Calculated properties

Formula	Space group	Theory	Remark	Total magnetic moment per atom [Bohr magnetons per atom]
CaPb2MgTe2O12	P-3, no. 147	r2SCAN+rVV10	-	0.00
Ce4CuO9	Fmmm	r2SCAN	-	0.00
Er5Pd2Au	Cmcm	r2SCAN	4f moments left out	0.00
ordered Sn0.5Ge0.5I2	P2/m, no. 10	r2SCAN	-	0.00
LaInAsN	P63mc	HSE06	-	0.00
copper zinc tin sulfide	I-4, no. 82	r2SCAN	-	0.00
Sr4AgO4(O2)	C2/c, no. 15	r2SCAN	-	0.00
NaLiB12C2	Imma, no. 74	r2SCAN	-	0.00